DFT results

Task: estimate the HSE06 result for YAlTeO6 in P312.
Answer: computed direct band gap 5.97 eV, mass density 5.31 g/cm^3 and energy relative to the most stable decomposition products -22 meV atom⁻¹

Task: estimate the PBEsol result for orthorhombic PtNi$_5$Ti$_2$ in Cmcm, orthorhombic.
Answer: computed E$_{gap}$ 0.00 eV

Q: What does r2SCAN+U+rVV10 give for monoclinic Mn$_5$K$_2$Cl$_{12}$ in C2/m, monoclinic?
A: The ΔE$_f$ is -1.76 eV/atom.

Task: estimate the r2SCAN result for trigonal MoNbTi in P$\bar{3}$m1, trigonal.
Answer: computed E$_{gap}$ 0.00 eV

Task: estimate the PBE result for Co2Ga2Ge in P-4c2.
Answer: net spin moment 0.00 μB per atom

Q: What does HSEsol give for tetragonal Al$_2$BeTe$_4$ in I$\bar{4}$, tetragonal?
A: The ΔE$_f$ is -0.54 eV/atom.

Q: What does r2SCAN give for hexagonal CuNdSi in P6$_3$/mmc, hexagonal (remark: 4f moments left out)?
A: The net spin moment is 0.00 μB per atom.

Task: estimate the r2SCAN result for orthorhombic BeKH$_3$ in Immm, orthorhombic.
Answer: ΔE$_f$ -0.26 eV/atom

Q: What does r2SCAN give for orthorhombic MoLa$_2$O$_6$ in Ccce, orthorhombic?
A: The mass density is 5.78 g/cm^3, the energy relative to the most stable decomposition products is -66 meV atom⁻¹ and the E$_{coh}$ per atom is 6.57 eV/atom.

Task: estimate the HSEsol result for tetragonal ordered K$_{0.8}$Na$_{0.2}$AlTe$_2$ in I$\bar{4}$, tetragonal.
Answer: computed E$_{gap}$ 2.92 eV

Task: estimate the r2SCAN result for tetragonal NaBH$_4$S$_4$ in I$\bar{4}$, tetragonal.
Answer: mass density 1.52 g/cm^3 and E$_{coh}$ per atom 3.31 eV/atom

Q: What does r2SCAN+U give for cubic TcFeK$_2$O$_6$ in Fm$\bar{3}$m, cubic?
A: The computed E$_{gap}$ is 0.96 eV.

Q: What does r2SCAN+rVV10 give for trigonal Ca$_7$N in P$\bar{3}$m1, trigonal?
A: The mass density is 1.77 g/cm^3, the E$_{coh}$ per atom is 2.85 eV/atom and the N(E$_F$) is 0.74 per eV per atom.

Q: What does r2SCAN give for rhombohedral Zn$_2$RhLa in R$\bar{3}$m, rhombohedral (no spin)?
A: The K$_0$ is 94 GPa.

Q: What does r2SCAN+U give for monoclinic ScFeNa$_2$O$_4$ in P2/m, monoclinic?
A: The net spin moment is 0.00 μB per atom.

Task: estimate the r2SCAN+rVV10 result for hexagonal Mo$_2$KAsTe in P$\bar{6}$m2, hexagonal.
Answer: cell volume per atom 29.0 Å^3/atom

Task: estimate the PBE result for orthorhombic Ni$_3$Ca$_2$B$_6$ in Cmmm, orthorhombic.
Answer: K$_0$ 156 GPa

Q: What does r2SCAN+U+rVV10 give for orthorhombic VCaO$_3$ in Pnma, orthorhombic?
A: The net spin moment is 0.00 μB per atom.

Q: What does r2SCAN give for monoclinic BiLuB$_2$O$_6$ in P2$_1$/c, monoclinic?
A: The cell volume per atom is 11.1 Å^3/atom.

Task: estimate the r2SCAN+rVV10 result for Mg2Br3Cl in R-3m (no spin).
Answer: mass density 2.17 g/cm^3 and E$_{coh}$ per atom 3.03 eV/atom

Q: What does G0W0 with spin-orbit coupling give for trigonal BiPbTlF$_6$ in P$\bar{3}$, trigonal?
A: The computed E$_{gap}$ is 5.38 eV.

Q: What does PBE give for rhombohedral W$_3$VHf$_2$ in R$\bar{3}$m, rhombohedral?
A: The K$_0$ is 206 GPa.

Task: estimate the r2SCAN+U result for monoclinic TiO in C2/m.
Answer: K$_0$ 179 GPa

Task: estimate the HSE06 result for Ag2TeBr4 in P-1.
Answer: computed E$_{gap}$ 1.47 eV